With PBEsol, we obtain for MnFe3CoNi3 [Imm2, no. 44] a density of 8.922 g/cc, a mean nearest-neighbour (NN) spacing of 2.454 Å, a lattice parameter a of 3.487 Å, a unit cell dimension b of 3.499 Å, a c-axis length of 13.96 Å and a ⟨dNN⟩ (Co site, 12-fold coordination) of 2.460 Å.
With rev-vdW-DF2, we obtain for P4Te3S3 [Cm, no. 8] a density of 4.300 g/cc, a mean nearest-neighbour (NN) spacing of 2.353 Å, a lattice parameter a of 13.38 Å, a unit cell dimension b of 3.690 Å, a c-axis length of 9.469 Å and a conventional unit-cell parameter β of 94.90 degrees.
Calculations on KIrTe2 [P-3m1, no. 164] with HSE06 yield a density of 7.193 g/cc, a mean nearest-neighbour (NN) spacing of 2.892 Å, a lattice parameter a of 4.092 Å, a c-axis length of 7.746 Å and a ⟨dNN⟩ (Te site, 3-fold coordination) of 2.685 Å.
Calculations on Cu3AgPd5 [I-4m2, no. 119] with r2SCAN yield a density of 9.501 g/cc, a mean nearest-neighbour (NN) spacing of 2.499 Å, a lattice parameter a of 4.070 Å, a c-axis length of 17.53 Å and an avg. 1NN shell distance (Pd site) of 2.648 Å.
Calculations on CsLaGe2O6 [P4/mmm] with r2SCAN yield a density of 7.115 g/cc, a mean nearest-neighbour (NN) spacing of 2.100 Å, a lattice parameter a of 3.937 Å, a c-axis length of 7.726 Å and a ⟨dNN⟩ (Ge site, 6-fold coordination) of 1.968 Å.
Calculations on CsTcI6 [R-3m] with r2SCAN yield a density of 4.602 g/cc, a mean nearest-neighbour (NN) spacing of 2.900 Å, a lattice parameter a of 7.727 Å, a c-axis length of 20.77 Å and an avg. 1NN shell distance (I site) of 2.699 Å.
Calculations on Ca2RuCuO6 [R3, no. 146] with PBEsol yield a density of 5.047 g/cc, a mean nearest-neighbour (NN) spacing of 1.997 Å, a lattice parameter a of 5.449 Å, a c-axis length of 13.08 Å and a ⟨dNN⟩ (Cu site, 6-fold coordination) of 2.028 Å.
Calculations on NbSn2S2Se4 [C2/m, no. 12] with r2SCAN+rVV10 yield a density of 5.375 g/cc, a mean nearest-neighbour (NN) spacing of 2.587 Å, a lattice parameter a of 13.82 Å, a unit cell dimension b of 3.646 Å, a c-axis length of 8.951 Å and a conventional unit-cell parameter β of 103.3 degrees.